First-principles data

## amorphous 1:3:2 indium-gallium-zinc oxide, Zn atom (bonded to 4 O at 1.89 to 2.01 Å), defect-free quenched configuration #5
r2SCAN with semicore states results
remark: such values missed their lab check; a learned potential made the glass
quadrupole coupling C_Q of ⁶⁷Zn: 19.7 MHz

## (0001)-oriented β-Si3N4 with surface concentrations of 6.0 × 10¹⁴ NH2/cm² and 6.0 × 10¹⁴ NH/cm², N atom (in C7H14HfN3; bonded to H, N and Hf; accepting an H bond from N) of the adsorbed product of the step N-Hf(C5H5)(NMe2)2* + N2H4 → N-Hf(C5H5)(NMe2)(NHNH2)* + HNMe2 (earlier: HfCp(NMe2)3 binds at N-H and loses NMe2 as HNMe2), surface concentration Γ = 0.67 nm⁻²
r2SCAN+rVV10 results
remark: the product may have lower forms
bond length N-H: 1.01 Å
bond length N-N: 1.43 Å
bond length N-Hf: 2.07 Å
hydrogen-bond length from H to its acceptor (accepted from N): 2.27 Å
height above the adsorbate-free surface's top heavy atom: 2.6 Å

## gaseous SeH(iPr), name: hydrido(isopropyl)selenium
binary-encounter-Bethe (BEB) theory on Hartree-Fock orbitals with an ωB97M-V threshold results
remark: not checked against measurements
total electron-impact ionization cross section at 10 eV: 0.357 Å²
total electron-impact ionization cross section at 12 eV: 0.969 Å²
total electron-impact ionization cross section at 15 eV: 2.29 Å²
total electron-impact ionization cross section at 20 eV: 5.14 Å²
total electron-impact ionization cross section at 30 eV: 9.12 Å²
total electron-impact ionization cross section at 50 eV: 12.2 Å²

## (0001) face of alpha-quartz SiO2 bearing 9.7 fluorine atoms per square nanometer, etch step (*O)2SiF2 + HF(g) + HF(g) → (*O)SiF3 + *OH + HF(g) (HF breaking the Si-O back bond, with a second HF as the proton's relay), 1.44 nm² slab model
rev-vdW-DF2//r2SCAN+rVV10 results
remark: r2SCAN+rVV10 missed its lab check on barriers
activation barrier (from the adsorbed state): 0.89 eV
transition-state energy (relative to the separated reactants): 0.38 eV
reverse barrier (from the adsorbed products): 0.64 eV

## wurtzite AlN containing 8.33 at.% lanthanum relative to total cations, single-domain (0001) epitaxial film, 0% biaxial strain, alloy modeled by one Al44La4N48 SQS
PBEsol results
remark: not checked against measurements
elastic constant C11: 313 GPa
elastic constant C12: 132 GPa
elastic constant C13: 108 GPa
elastic constant C33: 310 GPa
elastic constant C44: 89 GPa

## cubic In3AlAs4 (P-43m, no. 215), magnesium on the aluminum site, chemically ordered alloy
HSE06 + a hydrogenic model with r2SCAN's band mass results
remark: spin-orbit coupling matters here, and is left out; not checked against measurements
transition level above valence band (0/-1): 0.04 eV
transition level below conduction band (0/-1): 0.99 eV

## ferroelectric orthorhombic hafnia, vanadium on the hafnium site
HSE06 results
distance from the V atom to its nearest neighbour, O (charge +1): 1.68 Å
displacement of the V atom from the lattice site (charge +1): 0.21 Å
distance from the V atom to its nearest neighbour, O (charge 0): 1.74 Å
displacement of the V atom from the lattice site (charge 0): 0.24 Å
distance from the V atom to its nearest neighbour, O (charge -1): 2.03 Å
displacement of the V atom from the lattice site (charge -1): 0.09 Å

## amorphous Si4O5N2, one H2O molecule, at one cell's bottleneck, in a ring of 6 Si, 3 N and 3 O atoms, centred 1.77 Å from the nearest atom of the undisturbed glass, closest contact H to N 1.87 Å
PBE0-D3(BJ) on r2SCAN+rVV10 geometries results
remark: not checked against measurements; a learned potential made the glass; for the intact gas, which may also react with the glass
barrier to permeation (highest point of the easiest path through the glass, relative to the free gas): 0.52 eV
barrier to diffusion (highest point of the easiest path through the glass, relative to the lowest site): 1.04 eV

## dissociation of NH3* into NH2* and H* on the Si-terminated TiSi(210) surface (lattice parameters b < c < a)
rev-vdW-DF2 results
remark: this method missed its lab check
activation barrier from the adsorbed reactant: 1.28 eV
energy of the transition state relative to the gas-phase reactant: 0.08 eV

## gas-phase reaction Pb(OMe)2 → Pb(OMe) + OMe
a collision-limit estimate on r2SCAN-D4//PBE0-D3(BJ) results
remark: not checked against measurements
log10 of an upper bound on the high-pressure rate constant in s⁻¹ (200 °C): -10.1
log10 of an upper bound on the high-pressure rate constant in s⁻¹ (300 °C): -5.1
log10 of an upper bound on the high-pressure rate constant in s⁻¹ (400 °C): -1.6

## monoclinic zirconium dioxide, interstitial hydrogen atom paired with carbon on the oxygen site, charge 0, spin 1/2, on the O site with 3 Zr at a mean 2.09 Å, about C1 symmetry, nucleus: O with 4 Zr at 2.14 to 2.27 Å, 2.63 Å from the atom with the most spin
HSE06 results
remark: this charge is never the stable one
net p spin on the atom (in its PAW sphere): 0.019 electrons

## substitutional H at a site 2.2 Å below the W(110) surface, H sits at the side of the vacancy, whose formation is included
RPBE on rescaled rev-vdW-DF2 geometries results
remark: the same calculation in rev-vdW-DF2 missed its lab check on pure metals
substitution energy (H taken from gaseous ½ H2, W returned to solid W): 2.90 eV
segregation energy (from the like site 4.4 Å deep, negative if this site is favored): -0.12 eV

## cubic germanium (Fd-3m, no. 227), one-dimensional strain normal to (110), laterally clamped
r2SCAN results
distance between the Ge-Ge neighbours that the load stretches most (at 0% tensile strain): 2.460 Å
distance between the Ge-Ge neighbours that the load stretches most (at 1.2% tensile strain): 2.475 Å
distance between the Ge-Ge neighbours that the load stretches most (at 3% tensile strain): 2.498 Å
distance between the Ge-Ge neighbours that the load stretches most (at 6% tensile strain): 2.539 Å
distance between the Ge-Ge neighbours that the load stretches most (at 9% tensile strain): 2.580 Å
distance between the Ge-Ge neighbours that the load stretches most (at 12% tensile strain): 2.625 Å

## an isolated pair of neutral Nb and Os atoms, lowest electronic state found, the interaction energy over the bare nuclei's repulsion
scalar-relativistic r2SCAN results
remark: not checked against measurements
screening function (0.35 Å apart): 0.0815
screening function (0.4 Å apart): 0.0639
screening function (0.45 Å apart): 0.0503
screening function (0.5 Å apart): 0.0394
screening function (0.6 Å apart): 0.0252
screening function (0.7 Å apart): 0.0168

## polar Pca2₁ phase of ZrO2 with 6.25 cat.% Gd and 6.25 cat.% Nb, 0 GPa, Zr28Gd2Nb2O64 quasirandom supercell, single configuration
r2SCAN+rVV10 results
volume per cation site: 34.15 Å³
mean polar displacement of the anions from their fluorite sites: 0.286 Å

## underdense amorphous InGaZnO4 of density 5.53 g/cm³, O atom (bonded to 1 In, 1 Ga and 1 Zn at 1.86 to 2.05 Å), defect-free quenched configuration #3
LAK on r2SCAN geometries results
remark: such values missed their lab check; a learned potential made the glass
quadrupole coupling C_Q of ¹⁷O: 4.32 MHz

## protonic defect (H⁺ bound to N) at the 180° domain wall parallel to (10-10) in wurtzite GaN, inversion boundary IDB* with zigzag structure, defect with q = +1, periodic wall area 99 Å² per defect, wall moved without bending
LDA on r2SCAN+rVV10 geometries results
remark: not checked against measurements; uncorrected for its images' field, which can attract the wall
barrier for the wall to step through the defect (easier direction): 2.675 eV
barrier for the wall to step through the defect (harder direction): 3.380 eV
highest overall climb for the wall to pass the defect (easier direction): 4.103 eV
highest overall climb for the wall to pass the defect (harder direction): 4.126 eV

## disordered RuO2 layer on Ru(0001), with 3.8 OH per nm² (a model of ruthenium's native oxide), HfCl4 adsorbed on a full inhibitor layer of bis(dimethylamino)dimethylsilane (bound by SiMe2(NMe2)2 + H* → SiC4H12N* + C2H7N; 1.9 per nm²), less one molecule per cell,, 1.57 nm² cell, gas at 10 Pa
transition-state theory on rev-vdW-DF2//r2SCAN+rVV10 results
remark: not checked against measurements; its electronic state is in doubt; one patch of a glass that a learned potential made; with estimated vibrations
log10 of the equilibrium fractional coverage by the intact molecule, ignoring reactions (250 °C): 0.0

## Al2O3, recoiling O atom, corundum structure, bonded to 4 Al, 190-atom cell at 0 K, kicked along [-0.2 -0.8 1 -0.17], 61° from pointing at a bonded neighbour, on a line that passes 0.9 Å from the Al atom 3.1 Å ahead
r2SCAN molecular dynamics results
farthest excursion of the struck atom (after a recoil of 11.9 eV): 1.42 Å
farthest excursion of the struck atom (after a recoil of 14.3 eV): 1.56 Å
farthest excursion of the struck atom (after a recoil of 17.2 eV): 1.72 Å
farthest excursion of the struck atom (after a recoil of 20.6 eV): 1.92 Å
farthest excursion of the struck atom (after a recoil of 22.6 eV): 2.10 Å
farthest excursion of the struck atom (after a recoil of 24.8 eV): 2.69 Å

## bare Cu(111) versus amorphous HfO2 with 6.7 OH per nm², initial uptake of methoxo(methyl)bis(methylcyclopentadienyl)hafnium after the inhibitor acetylacetone (enol) (100 Pa; a full layer wherever it stays), precursor at 10 Pa
transition-state theory on optB88-vdW//r2SCAN+rVV10 (no better than guessing on published processes) results
remark: r2SCAN+rVV10 missed its lab check on sticking probabilities; first steps on ideal surfaces, not a film's selectivity; one patch of a glass that a learned potential made; the limits are for a further step that takes 1 s or no time; this approach missed its lab check on selectivity; uptake on Cu(111) may be too low; uptake on HfO2 is rough
lower limit of log10 of the uptake rate on Cu(111) over that on HfO2 (150 °C): 12.0
lower limit of log10 of the uptake rate on Cu(111) over that on HfO2 (250 °C): 9.9
lower limit of log10 of the uptake rate on Cu(111) over that on HfO2 (350 °C): 8.4
upper limit of log10 of the uptake rate on Cu(111) over that on HfO2 (150 °C): 26.1
upper limit of log10 of the uptake rate on Cu(111) over that on HfO2 (250 °C): 21.4
upper limit of log10 of the uptake rate on Cu(111) over that on HfO2 (350 °C): 18.2

## Si substituting for Hf in a TiN(001)/monoclinic HfO2(010)/TiN(001) stack carrying 7.5 extra O atoms per nm², in monoclinic HfO2, 3.4 Å from the outermost electrode layer at interface 1, site with 7 O nearest neighbours, areal density 9.4×10¹³ cm⁻²
PBEsol results
remark: one site in one model; the defect moves or rebonds away from this site; includes a wider rearrangement of the stack; another form of the defect shifts it differently; only its sign was checked against measurements
shift of the electron barrier (positive if the effective work function rises): -0.13 eV

## a Si dangling bond (backed by three C) near the interface of Al2O3 on 4H-SiC(0001), 0.9 Å into the 4H-SiC from interface 1, the Si face, (0001), of 4H-SiC against Al2O3, Fermi level at the VBM of 4H-SiC, against H2 molecules
HSE06 results
remark: one site in one model; not checked against measurements
formation energy from the H-passivated site (charge +1): -0.02 eV
formation energy from the H-passivated site (charge 0): 1.63 eV
formation energy from the H-passivated site (charge -1): 4.17 eV

## isolated neutral Sr–Sb diatomic system, lowest electronic state found, relative to the separated-atom limit
scalar-relativistic Hartree-Fock results
remark: not checked against measurements
interaction energy (0.3 Å apart): 11347.9 eV
interaction energy (0.35 Å apart): 7794.8 eV
interaction energy (0.4 Å apart): 5397.4 eV
interaction energy (0.45 Å apart): 3835.0 eV
interaction energy (0.5 Å apart): 2821.2 eV
interaction energy (0.6 Å apart): 1640.4 eV

## gas-phase dissociative electron attachment e⁻ + InMe2(iPr) → InMe2⁻ + iPr
r2SCAN-D4//ωB97X-D3(BJ) results
remark: not checked against measurements
thermochemical threshold energy at 0 K: 0.78 eV